{"formula": "(-111)-oriented monoclinic HfO2 after surface hydroxylation (2.3 × 10¹⁴ terminal and 2.3 × 10¹⁴ bridging OH groups/cm²)", "case": "surface O atom (bonded to H and Hf, and to In of the adsorbate; 0.1 Å above the adsorbate-free surface's top heavy atom) beside intact adsorbed InMe3, θ = 0.76 nm⁻²", "xc": "r2SCAN ΔSCF on r2SCAN+rVV10 geometries", "remark": "its lab check passed, but had no case like this", "O 1s BE (vs. E_vac of the adsorbate-free surface, one-point calibration to experiment) [eV]": 536.45, "binding energy offset of the oxygen 1s photoemission peak from the substrate's own peak [eV]": 1.25, "initial-state contribution to the O 1s core-level shift relative to the substrate peak [eV]": 0.27, "final-state (screening) contribution to the O 1s binding energy shift from the substrate line [eV]": 0.98}
{"formula": "a-Al2O3 (7.2 F/nm²)", "case": "surface O atom (bonded to 2 Al, and to Hf of the adsorbate; 1.7 Å below the adsorbate-free surface's top heavy atom) beside reacted HfCl4 (split into Cl3Hf (on F and O) and Cl (on Al)), θ = 0.90 nm⁻²", "xc": "PBEsol ΔSCF on r2SCAN+rVV10 geometries", "remark": "its lab check passed, but had no case like this; one small patch, and a learned potential made the glass; the surface is metastable, as it has a lower form; other products may be lower", "O 1s BE (vs. E_vac of the adsorbate-free surface, one-point calibration to experiment) [eV]": 537.91, "binding energy offset of the oxygen 1s photoemission peak from the substrate's own peak [eV]": 0.16}
{"formula": "hydroxylated α-cristobalite SiO2(101) (single silanols, 4.9 OH/nm²)", "case": "surface O atom (bonded to Si, and to Si of the adsorbate; 0.1 Å above the adsorbate-free surface's top heavy atom) beside the adsorbed product of the step O-SiH2(NEt2)* + NH3 → O-SiH2(NH2)* + HNEt2 (earlier: SiH2(NEt2)2 binds at O-H and loses NEt2 as HNEt2), θ = 0.61 nm⁻²", "xc": "HSE06 ΔSCF on r2SCAN+rVV10 geometries", "remark": "its lab check passed, but had no case like this; the product may have lower forms", "O 1s BE (vs. E_vac of the adsorbate-free surface, one-point calibration to experiment) [eV]": 537.96, "binding energy offset of the oxygen 1s photoemission peak from the substrate's own peak [eV]": 0.01}